Calculated properties

Al$_2$Ge$_2$O$_7$ (space group C2/c, #15)
functional: DD-RSH-CAM with spin-orbit coupling
theoretical smallest vertical gap relative to the band gap E$_g$, both from DD-RSH-CAM: 0.00 eV